* LiMnP4O12 (P1): HSE calculated band gap 3.39 eV
* RaZnAm$_2$O$_5$ (No. 140): r²SCAN formation energy per atom -2.71 eV atom⁻¹
* Fe$_5$Co$_3$ (No. 123): r²SCAN intensity reflection coefficient at 450 nm 50 %, intensity reflection coefficient at 550 nm 51 %, intensity reflection coefficient at 633 nm 54 %, intensity reflection coefficient at 650 nm 54 %
* Ac2AgO4 (I4/mmm): r²SCAN unscreened intraband plasma energy 3.21 eV, minimum Drude plasma frequency over polarization directions 0.07 eV, energy of the lowest plasmon mode 1.83 eV, interband transition threshold 3.27 eV, optical transparency window width ΔE above the plasmon 1.44 eV, percentage of solar radiation absorbed by an opaque slab 68 %
* SrY$_2$H$_8$ (No. 71): r²SCAN H–H nearest-neighbor distance 2.19 angstrom, nearest-neighbour bond length d(Y–H) 2.21 angstrom, nearest-neighbour bond length d(Sr–H) 2.39 angstrom
* Ti$_5$ON$_4$ (No. 71): r²SCAN (remark: metallic, and in good metals electrons carry most of the heat) electronic thermal conductivity at 300 K from the Wiedemann–Franz law (PBEsol) 30 W/(m·K), Pugh ratio (K/G) 1.62, longitudinal elastic wave velocity (v$_l$) 9.70 km s⁻¹, transverse speed of sound 5.65 km s⁻¹, average sound speed v$_{avg}$ 6.26 km s⁻¹, Debye temperature 879 K, minimum lattice thermal conductivity κ$_{min}$ 2.6 W/(m·K)
* ω-Hf: r²SCAN volume-specific absorption cross-section σ$_{abs}$/V of a small sphere in H₂O (400–700 nm) 12 μm²/μm³, volume-specific absorption cross-section σ$_{abs}$/V of a small sphere in H₂O (700–1350 nm) 5.1 μm²/μm³
* InRh4Te8 (F-43m): r²SCAN+rVV10 free-carrier plasma frequency 1.49 eV, v$_F$,rms 2.15 ×10⁵ m/s, product of electrical resistivity ρ and carrier mean free path λ 50.0 ×10⁻¹⁶ Ω m²
* Li$_3$Al$_3$(PO$_4$)$_3$(OH)$_2$F (No. 1): r²SCAN mean net atomic charge of Li from Bader analysis 0.91 e, mean net atomic charge of Al from Bader analysis 2.62 e, mean net atomic charge of H from Bader analysis 0.61 e, mean net atomic charge of P from Bader analysis 3.90 e, mean net atomic charge of O from Bader analysis -1.62 e, mean net atomic charge of F from Bader analysis -0.91 e
* Sr2As6O11 (P1): r²SCAN shifted to the HSE06 gap photon energy hν at the 1 per micron onset of direct absorption 4.53 eV, calculated absorption edge offset above E$_g$ 0.27 eV, photon energy hν at the 10 per micron onset of direct absorption 4.57 eV, α$_{direct}$ at λ = 589 nm 0.00 per μm, maximum theoretical PV efficiency for a 0.5-micrometer-thick absorber (direct absorption only) 0.0 %
* NiPdCu$_2$ (No. 123): r²SCAN V/N 12.1 Å^3/atom
* KLaFeAmO$_6$ (No. 216): r²SCAN+U magnetization 0.78 T